Computed values

| Compound | Space group | Theory | Remark | Result |
|---|---|---|---|---|
| Ba2La4CuPtO10 | Cmmm | a test of r²SCAN+U's magnetic order (no splitting calculated) | not an altermagnet | mean altermagnetic splitting in HSE06 0.000 eV |
| La2TbTiO6 | Pmn21 | r²SCAN+U | 4f moments left out | net moment 0.00 μB/atom |
| Rb2CoO3 | Cmce | r²SCAN | - | volume 18.9 Å³/atom |
| Mn6CoIr2 | C2/m | r²SCAN | - | largest atomic moment 3.60 μB; magnetisation 0.00 T; size of the spin polarisation at Fermi level 0.00 %; lead of parallel spins over the best other order -228 meV per magnetic atom |